Calculated properties

Calculations on orthorhombic Sn<sub>8</sub>S<sub>2</sub>Se<sub>3</sub>Te<sub>3</sub> (space group Pmm2, no. 25) (under biaxial strain of +1% in the (010) plane) with PBE yield an energy relative to the unstrained cell of 1.094 meV/atom and a mean in-plane stress, positive in tension of 0.600 GPa.
Calculations on AuCu2 (space group P-3m1) (-3% uniaxial strain along [0001]) with EAM (force field) yield an energy relative to the unstrained cell of 8.473 meV/atom and a uniaxial stress, positive in tension of -6.833 GPa.